Simulation summary

formula, symmetry, system, method, remark, result
ScZrInGa, P4mm, -, DFT (PBEsol), -, compression modulus 93 GPa
trigonal GaAl3N3As(11-20) surface, P3m1, d_slab = 8.2 Å, DFT (PBEsol), -, electron affinity 4.08 eV
tetragonal AgAlTe2, I-42d, "substitutional W on the Ag site, 1 out of 8", TM, "doubtful: a missing or small moment may come from starting with too little spin, or none", net spin magnetic moment per cell 1.001 μB; largest on-site spin moment 0.481 μB
tetragonal TaAu4(110) surface, I4/mmm, d_slab = 6.2 Å, PET-MAD-S 1.6 (machine-learned potential), -, surface formation energy 1.44 J/m2
orthorhombic Ni4CuAg2, Cmcm, -, r²SCAN+rVV10, -, density of states within about 0.4 eV of the Fermi energy 0.860 states/eV per atom; spin polarisation in the vicinity of the Fermi level -66.44 %; largest on-site spin moment 0.742 μB
tetragonal UCuSb2(101) surface, P4/nmm, d_slab = 3.9 Å, r2SCAN meta-GGA, doubtful: the cell isn't fully relaxed, density of states within about 0.2 eV of the Fermi energy 0.467 states/eV per atom; spin polarisation in the vicinity of the Fermi level 36.14 %; largest on-site spin moment 2.743 μB
orthorhombic Ni2AgCu5(110) surface, Pmm2, d_slab = 4.2 Å, GAM, -, theoretical band gap E_g 0.00 eV
cubic MgAgCuIn, F-43m, "substitutional Au on the In site, 1 out of 8", HSE06 hybrid DFT, doubtful: it includes the strain energy of another functional's geometry, ΔE_sub -0.43 eV
rhombohedral MgY2HfO6, R3, "substitutional P on the O site (site 1 of 2), 1 out of 24", DFT (PBEsol), -, ΔE_sub 7.68 eV
cubic Fe3Si, Fm-3m, "substitutional vanadium on the Si site, 1 out of 8", r²SCAN+rVV10, doubtful, density of states within about 0.4 eV of the Fermi energy 0.732 states/eV per atom; spin polarisation in the vicinity of the Fermi level -39.20 %; net spin magnetic moment per cell 51.06 μB; largest on-site spin moment 2.724 μB
cubic perovskite BaNbO3, -, "substitutional Na on the Nb site, 1 out of 8", DFT (PBEsol), doubtful, density of states within about 0.4 eV of the Fermi energy 0.221 states/eV per atom
Cs2AuMnBr6, I4/mmm, "neutral Au interstitial, 30-atom cell", PBE0, -, theoretical largest spacing between adjacent energy levels near the Fermi level 1.613 eV; theoretical energy gap between occupied and unoccupied states 0.000 eV; net spin magnetic moment per cell 13 μB; largest on-site spin moment 4.444 μB
tetragonal CaYRh2(110) surface, P4/mmm, d_slab = 7.1 Å, r²SCAN+D3(BJ)-ATM, -, E_vac − E_F 3.63 eV
Zn5HgSe6, P1, -, PET-OMat-S+D3(BJ) (machine-learned potential), -, compression modulus 65 GPa
tetragonal Ti2CrCN2, I4mm, "neutral Cr vacancy, 30-atom host supercell, chemical potentials taken from the elemental phases", DFT (PBEsol), not the ground state, energy of formation 1.57 eV
orthorhombic ordered Ga0.2Al0.8P0.8As0.2(100) surface, Imm2, d_slab = 7.8 Å, DFT (PBEsol), -, ionization potential 5.60 eV